Simulation summary

When InGaO3 in Cmc21 is calculated with HSE06+D3(BJ), the strong-absorption onset (α = 10 μm⁻¹) is 4.503 eV, the R at 589 nm is 9.739 %, the n at 589 nm is 1.907, the k (589 nm) is 0.000, the n at 193 nm is 2.059 and the k (193 nm) is 0.395.

When a neutral Ti-on-Li antisite in Li2BaTiO4 in I-42m (32-atom cell, from the pure elements) is calculated with PBEsol, the ΔEf is 2.61 eV.

We ran HSE06 on Nb substituting for Al in zinc-blende AlAs in F-43m (1 in 27) and found that its total spin magnetic moment of the cell is 2 μB and its largest local spin magnetic moment μ_spin is 1.361 μB.

We ran vdW-DF3-opt1 on HfNbSe2Te2 in Cm and found that its computed band-gap energy is 0.00 eV.

We ran PBEsol on As on the O site (AsO) in LaYO3 in P-6m2 (1 in 18) (remark: doubtful) and found that its computed width of the largest electronic gap close to EF is 0.490 eV.

We ran HSE12 on Fe3Al2B2 in Cmmm and found that its density of states N(E) averaged over approximately EF ± 0.2 eV is 0.201 states/eV per atom, its spin polarization P close to the Fermi level is -33.15 % and its largest local spin magnetic moment μ_spin is 2.171 μB.

We ran PBEsol on Hg substituting for In (3-fold site) in IrIn3 in Cmcm (1 in 18) and found that its substitution energy E_sub is 0.39 eV.

When the TiPd4 (0 0 1) surface in I4/m (5.8 Å film) is calculated with mBEEF, the computed band-gap energy is 0.00 eV.

We ran PBEsol on the MnFeS3 (0 1 0) surface in P21/m (6.5 Å film) (remark: doubtful) and found that its magnetization M is 0.29 μB/atom.

When Nb3Mo5 in Im-3m is calculated with SCAN+rVV10, the mean atomic volume is 16.2 Å^3/atom.

When SrNiGe3 in I4mm is calculated with r2SCAN, the density of states N(E) averaged over approximately EF ± 0.4 eV is 0.324 states/eV per atom.

When a neutral vacant S site (VS) (site 1 of 4) in Sn4GeS4Se6 in P3m1 (45-atom cell) is calculated with BLYP+D3(BJ) (remark: doubtful: the cell, or its vacuum, may be too small for this result), the computed energy of the lowest unoccupied state relative to the highest occupied state is 0.165 eV.

We ran r2SCAN on the Ti2Nb3Ru5 (1 0 0) surface in C2/m (6.5 Å film) and found that its computed band-gap energy is 0.00 eV.

When Ta on the Nb site (TaNb) in Na2TlNbO4 in I-42m (1 in 4) is calculated with vdW-DF3-opt2, the computed width of the largest electronic gap close to EF is 3.417 eV and the computed energy of the lowest unoccupied state relative to the highest occupied state is 3.417 eV.

We ran HISS on In13Bi3 in Amm2 and found that its density of states N(E) averaged over approximately EF ± 0.4 eV is 0.416 states/eV per atom.

When TiCu7Au2 in C2/m is calculated with MACE-MPA-0 (machine-learned potential), the speed of sound (shear waves, polycrystal) is 1.947 km s⁻¹ and the elastic-constant Debye temperature TD is 273.0 K.